Simulation summary

tetragonal Al2BP3 [I-4m2], point defect P(i)^{0}, supercell size: 30 atoms, reference: pure elements by PBE+D3(BJ) (remark: doubtful: it includes the strain energy of another functional's geometry) => energy of formation 0.34 eV
Na2LiCu3Cl6 [P31m] by PBE (remark: doubtful) => static dielectric constant ε_0 8.2
Sn3PbO4, point defect V(Pb)^{0} in a sheet, supercell size: 32 atoms, reference: pure elements by PBEsol => energy of formation 2.49 eV
Al4PAs3 [Pmm2], C substituting for P, under -2.4% of biaxial strain in the (001) plane, 1 in 4 by MACE-MPA-0 (machine-learned potential) => substitution energy E_sub 1.95 eV